- Sr$_{2}$CoRuO$_{6}$ (space group C2/m): r2SCAN+U magnetic moment 0.00 μB/atom
- LiBa$_{3}$RuNb$_{4}$O$_{15}$ (space group Cm): DFT (r2SCAN) magnetic moment 0.00 μB/atom
- Ga$_{2}$SiS$_{5}$ (space group C2/m): r2SCAN+rVV10 magnetic moment 0.00 μB/atom
- Y$_{2}$MnTe$_{4}$ (space group R-3m): r2SCAN+rVV10 (remark: the magnetic order is undecided) magnetic moment 0.71 μB/atom